Calculated properties

GGA-PBEsol predicts that a CsCl-type caesium bromide(110) slab (12.0 Å thick film) has a CBM depth below vacuum of 1.28 eV.

DFT-LDA gives KRbSn2O3 (#166) (remark: doubtful: the cell and its end members may not have kept one structure) a Rb2Sn2O3–K2Sn2O3 mixing energy (R-3m endmembers as reference) of 2.685 meV per atom.

GGA-PBE predicts that the (001) surface of Ir2SbAsS2 (P21) (11.8 Å film) has a valence band maximum below the vacuum level of 4.93 eV.

As measured, TiO2 (rutile, P42/mnm) has a mean surface energy of 2.2 J/m² (surface enthalpy). SevenNet-0 (machine-learned potential) predicts that the (001) surface of rutile (titanium(IV) oxide) (4.5 Å thick film) has a surface energy per unit area of 1.80 J/m2.

GGA-PBEsol gives a Ga3P2As(010) slab (#44) (11.7 Å thick film) a CBM depth below vacuum of 4.29 eV.

DFT-LDA gives Ge3Sn (#8) a D(E) averaged from about 0.4 eV below to about 0.4 eV above EF of 0.080 states/eV per atom.

GGA-PBEsol predicts that a thortveitite-type indium pyrosilicate(110) slab (15.6 Å thick film) has a valence band maximum below the vacuum level of 7.31 eV.

PET-OMAD-S (machine-learned potential) gives a neutral Si-on-C antisite (Si_C) in 2H-carborundum (#186) (C-rich chemical potentials, 36 atoms per supercell, biaxial ε∥ = +1.5% in (0001)) an E_f of 3.89 eV.

PET-OMat-S (machine-learned potential) predicts that MnCrIr6Si8 (#146) has a heat of formation of -0.51 eV atom⁻¹.

GGA-PBE predicts that the (001) surface of WAl12 (Im-3) (3.8 Å film) (remark: doubtful) has a D(E) averaged from about 0.2 eV below to about 0.2 eV above EF of 0.653 states/eV per atom.

PET-OMat-S (machine-learned potential) predicts that a Nb2Cr2CN(110) slab (#99) (8.5 Å thick film) has a surface energy per unit area of 1.57 J/m2.

PBE0 gives ScInN2 (P-4m2) (remark: doubtful: it includes the strain energy of another functional's geometry) a ScN–InN mixing energy (F-43m endmembers as reference) of -4.791 meV per atom.